{"formula": "F replacing O in the TiN(001)/m-HfO2(010)/TiN(001) stack with 7.5 additional O per square nanometre", "case": "d = 1.6 Å from the electrode's outermost plane, interface 1, 1 Hf + 1 Ti coordination, 9.4×10¹³ cm^-2", "xc": "DFT-HSE06", "remark": "one site in one model; only its sign was checked against measurements", "shift of the electron barrier (positive if the effective work function rises) [eV]": -0.09}